DFT results

Calculations on the band of the Si-Si stretch of SiH3 bonded to Si (mixed with the Si-Si stretch of SiH2 bonded to two Si; motion of the slab's own bonds; one mode per cell) at the reacting site before the step Si2H5* → SiH* + SiH4(g) (at two bonded surface atoms (Si-Si2H5 and Si-H)) on H-terminated Si(110) (apart from the reaction site) (cell covering 1.3 square nanometres) with PBEsol (remark: not checked against measurements; less sure, as it couples to atoms that were held) yield an IR band intensity per simulation cell (electric field along the surface normal) of 0.4 km/mol.
With rev-vdW-DF2, we obtain for the band of the O-H stretch of weakly hydrogen-bonded OH bonded to Si (the higher in wavenumber of 2 such; 3 modes per cell) at the reacting site before the step O-HfCl3* + Me2NNH2 → O-HfCl2(NHNMe2)* + HCl (earlier: HfCl4 binds at O-H and loses Cl as HCl) on α-cristobalite SiO₂(101) with a single-silanol density of 4.9 nm⁻² (cell covering 1.6 square nanometres) (remark: not checked against measurements) an IR band intensity per simulation cell (electric field along the surface normal) of 77 km/mol.
Calculations on the band of the bend of CH bonded to two C and Ru (mixed with the C-C stretch of CH bonded to two C and Ru; the 3rd highest in wavenumber of 4 such; 2 modes per cell) at the reacting site after the step N-H* + RuCp2 → N-Ru(C5H5)* + CpH on β-Si3N4(0001) with 6.0 NH2 and 6.0 NH per nm² (1.5 nm² cell) with PBEsol (remark: not checked against measurements; the product may have lower forms; rough, from few k-points) yield a sum of the two in-plane components of the infrared intensity per cell of 140 km/mol.